Computed values

an m-ZrO2 (110) slab in vacuum (P21/c, 8 cation layers) (5 H2O adsorbed on each surface per 39 Å² cell) was studied in one-shot HSE06 on r²SCAN+rVV10 orbitals and geometries (remark: not checked against measurements; some molecules are loosely bound and turn easily; sensitive to the arrangement of H; the k-mesh can miss a band edge), where its ionisation energy (mean of both faces) equals 7.53 eV, its electron affinity (mean of both faces) equals 2.01 eV and its theoretical band gap (counting any surface states) equals 5.5 eV.
Within r²SCAN+rVV10, an m-Hf0.5Zr0.5O2 (100) slab in vacuum (P21/c, 6 cation layers) (alternating Hf/Zr atomic layers, clean surfaces) (remark: the same calculation in HSE06 missed its lab check; the k-mesh can miss a band edge) is found to have an ionisation energy (from the bulk band edge, mean of both faces) of 7.83 eV.
Within one-shot HSE06 on r²SCAN+rVV10 orbitals and geometries, a substrate-free HfO2 film with a thickness of 8 cation layers, cut parallel to the (101) plane of the polar Pca21 crystal ([001] polar axis, 1×2 in-plane supercell, 1 extra O²⁻ on the positive surface and 1 missing from the negative surface per 73 Å²) (remark: not checked against measurements; the k-mesh can miss a band edge) is found to have an ionisation energy (polarization's positive face) of 7.54 eV, an ionisation energy (polarization's negative face) of 6.91 eV, an electron affinity (polarization's positive face) of 2.27 eV, an electron affinity (polarization's negative face) of 1.64 eV and a theoretical band gap (counting any surface states) of 5.3 eV.